Calculated properties

Compound, Case, Method, Remark, s-orbital spin population in the atom's PAW sphere [electrons], on-site p spin magnetisation within the PAW radius [electrons], net spin of d character in the atom's projector augmented-wave sphere [electrons]
amorphous In-Ga-Zn-O (In:Ga:Zn = 2:3:1), "In atom (neighbours O at 2.10, 2.15, 2.18, 2.18, 2.25 and 2.39 Å; nearest metal Ga at 3.07 Å; 4.1 Å from the defect) at an O vacancy holding one H (charge 0; as H on metal; the missing O was bonded to 1 In and 2 Ga; nearest metals In at 2.0 Å, Zn at 2.2 Å, In at 3.1 Å, Ga at 3.2 Å and Ga at 3.2 Å)", HSE06 on r²SCAN geometries, a learned potential made the glass; this form is never the stable one in HSE06, 0.008, 0.004, 0.001
a-GaZnO (Ga:Zn = 1:1), "Zn atom (neighbours O at 1.92, 1.95, 2.01 and 2.07 Å; nearest metal Zn at 2.73 Å; 4.29 Å from the defect) at interstitial H (charge 0; as H on metal; nearest metals Zn at 1.7 Å, Zn at 1.8 Å, Ga at 3.2 Å, Ga at 3.3 Å and Ga at 3.3 Å)", HSE06 on r²SCAN geometries, a learned potential made the glass; the structure isn't a minimum in HSE06; this form is never the stable one in HSE06, -0.001, 0.000, 0.003